Task: estimate the GGA-PBEsol result for the (010) surface of TaRh2 (Cmmm) (6.0 Å film).
Answer: E_surf 3.0 J m-2

Q: What does r²SCAN+SOC give for Ta_Nb (4-fold site) in SrNb5O8 (P4/m) (1 out of 10)?
A: The substitution energy is 0.0 eV.

Task: estimate the DFT-LDA result for the (110) surface of Sr2Sc2O5 (C2/m) (7.7 Å film).
Answer: E_vac − E_CBM 1.3 eV

Task: estimate the HSE result for S_Pd[0] in VPdS2 (P-6m2) (36 atoms per supercell).
Answer: density of states N(E) averaged over approximately E_F ± 0.4 eV 0.372 states/eV per atom